Calculated properties

r²SCAN+rVV10 gives rhombohedral MgTiO3(0001) covered by tetragonal Ni3P(101) (remark: this method failed a lab check: work of separation) an interface separation energy of 1.19 J/m². r²SCAN+rVV10 gives cubic GaAs(111)A covered by orthorhombic RuGa2(001), lattice match 2 an interface separation energy of 1.56 J/m², a d_min (film–substrate) of 2.33 Å and an interface dipole potential step ΔV of -0.584 eV. r²SCAN+rVV10 gives monoclinic Sc2Si2O7(010) covered by MoSi2-type TaNi2(001) (remark: this method failed a lab check: work of separation) an interface separation energy of 1.54 J/m². r²SCAN+rVV10 predicts that half-Heusler LiZnP(110) covered by hexagonal AuSn(10-11) (remark: this method failed a lab check: work of separation) has an interface separation energy of 0.972 J/m². r²SCAN+rVV10 predicts that R-3m SrCN2(01-12) on Fd-3m MgAl2O4(110) has an interface separation energy of 1.11 J/m², a d_min (film–substrate) of 1.94 Å and an interface dipole potential step ΔV of -1.34 eV. r²SCAN+rVV10 predicts that Im-3m Ta(110) on Pm-3m YMg(110) has an interface separation energy of 3.01 J/m², a d_min (film–substrate) of 3.01 Å and a ΔΦ (Ta relative to YMg) of 1.24 eV. r²SCAN+rVV10 predicts that P21/c Pd7Se2(001) on Fm-3m SrS(100) (remark: this method failed a lab check: work of separation) has an interface separation energy of 1.01 J/m². r²SCAN+rVV10 gives cubic Ge(100) covered by cubic MgSe(100) an interface separation energy of 0.823 J/m², a d_min (film–substrate) of 2.74 Å and an interface dipole potential step ΔV of -1.09 eV. r²SCAN+rVV10 predicts that I4/mmm In(110) on Fm-3m HoTe(100) has an interface separation energy of 0.979 J/m², a d_min (film–substrate) of 3.11 Å and a ΔΦ (In relative to HoTe) of 0.843 eV. r²SCAN+rVV10 gives cubic HfB12(110) covered by rhombohedral PdCoO2(0001) an interface separation energy of 5.19 J/m², a d_min (film–substrate) of 2.03 Å and a ΔΦ (PdCoO2 relative to HfB12) of 0.0146 eV. r²SCAN+rVV10 predicts that rhombohedral Ba2PCl(01-12) covered by orthorhombic Bi2O2S(021), lattice match 2 has an interface separation energy of 0.731 J/m², a d_min (film–substrate) of 2.53 Å and an interface dipole potential step ΔV of 1.77 eV. r²SCAN+rVV10 predicts that I4/mmm In(001) on Fm-3m Rh2P(111), fit 2 has an interface separation energy of 2.18 J/m², a d_min (film–substrate) of 2.66 Å and a ΔΦ (In relative to Rh2P) of -0.572 eV. r²SCAN+rVV10 predicts that cubic RbBr(100) covered by orthorhombic MoO3(100) has an interface separation energy of 0.160 J/m², a d_min (film–substrate) of 2.96 Å and an interface dipole potential step ΔV of 0.855 eV. r²SCAN+rVV10 predicts that tetragonal Fe2B(001) covered by C15 YRh2(100) has an interface separation energy of 4.35 J/m², a d_min (film–substrate) of 2.08 Å and a ΔΦ (YRh2 relative to Fe2B) of -1.10 eV. r²SCAN+rVV10 predicts that the Re(0001)–rock salt-structured TiC(001) interface has a work of interfacial separation per unit area of 3.80 J/m², a Wad (capped at 2γ_metal) of 3.80 J/m², a contact angle (CA) of 79.3 degrees and an interfacial spacing d of 1.64 Å. r²SCAN+rVV10 gives TiO2(110) [P42/mnm] covered by orthorhombic Cu2GeTe3(010) (remark: this method failed a lab check: work of separation) an interface separation energy of 0.277 J/m². r²SCAN+rVV10 gives F-43m CdS(111)A on P63/mmc Li3As(0001) an interface separation energy of 1.24 J/m², a d_min (film–substrate) of 2.48 Å and an interface dipole potential step ΔV of 1.13 eV. r²SCAN+rVV10 gives P6/mmm YSi2(10-10) on P-4m2 AlGaAs2(001) [zincblende (100)] (remark: this method failed a lab check: work of separation) an interface separation energy of 1.38 J/m². r²SCAN+rVV10 predicts that cubic ZnGa2O4(110) covered by cubic GeTe(110), lattice match 2 has an interface separation energy of 1.02 J/m² and a d_min (film–substrate) of 1.84 Å. r²SCAN+rVV10 predicts that TiO2(101) [P42/mnm] covered by α-Mg3Sb2(10-11) has an interface separation energy of 1.04 J/m², a d_min (film–substrate) of 2.00 Å and an interface dipole potential step ΔV of -0.591 eV. r²SCAN+rVV10 predicts that orthorhombic TiSi(001) covered by fcc Pd(111) has an interface separation energy of 4.36 J/m², a d_min (film–substrate) of 2.30 Å and a ΔΦ (Pd relative to TiSi) of 1.31 eV. r²SCAN+rVV10 gives Im-3m Fe(110) on Fm-3m Au(111), fit 3 an interface separation energy of 3.34 J/m², a d_min (film–substrate) of 2.50 Å and a ΔΦ (Fe relative to Au) of -0.507 eV. r²SCAN+rVV10 gives cubic SrTiO3(110) covered by double perovskite Ca3WO6(010) an interface separation energy of 2.55 J/m², a d_min (film–substrate) of 1.86 Å and an interface dipole potential step ΔV of -0.325 eV. r²SCAN+rVV10 gives γ-AgI(110) covered by cubic TmAu(100) (remark: this method failed a lab check: work of separation) an interface separation energy of 1.88 J/m².